Simulation summary

formula  space group  case  functional  result
monoclinic Bi4CdSr4Zn  Cm, monoclinic  -  HISS  computed band gap 0.62 eV
Cu2ScAlO4  R-3m  1 + 1 superlattice  rigid-ion Morse (force field)  atomic volume 11.3 A^3/atom
trigonal AsBiO6Sr  P312, trigonal  (0001) plane strained biaxially by -2.4%  BLYP  atomic volume 15.0 A^3/atom
tetragonal SiSrY  P4/nmm, tetragonal  -  r2SCAN meta-GGA  atomic volume 30.5 A^3/atom